First-principles data

## ReAlSn in I4mm
SOGGA results
polycrystalline shear modulus in the Voigt-Reuss-Hill approximation: 130.4 GPa
Young's modulus E in the Hill approximation: 316.7 GPa
elastic stiffness coefficient c11: 315.6 GPa
elastic stiffness coefficient c12: 121.0 GPa
elastic stiffness coefficient c13: 117.4 GPa

## Pd₇V in No. 139
r²SCAN results
lattice constant a: 3.906 Å
cell length c: 15.33 Å
density: 11.31 g/cm^3
mean distance to the closest neighbouring atom: 2.693 Å
shortest V–X distance (X in the first shell): 2.670 Å
maximum distance from V to its first-shell neighbors: 2.762 Å